Computed values

Calculations on Ru₃Ni (No. 187) ((0001) biaxial strain, ε∥ = +1%) with r2SCAN yield a density of states within about 0.4 eV of the Fermi level of 1.039 states/eV per atom.